First-principles data

Compound, Symmetry, System, Functional, Substitution energy [eV]
Ba2IrO4, "I4/mmm, no. 139", "rubidium-on-barium substitution, 1 of 10 replaced", MACE-MPA-0 (machine-learned potential), 2.7
Ba2Cd2As3, C2/m, "Al substituting for Cd (site 2 of 2), 1 in 12", DFT (PBEsol), 0.0